Computed values

cadmium telluride CdTe, H_{i}, charge state -1, C_2v symmetry by r²SCAN → average H–Cd bond length (2 bonds of the defect H, 64-site supercell, single k-point) 1.950 Å, total magnetic moment (spin contribution) 0 μ_B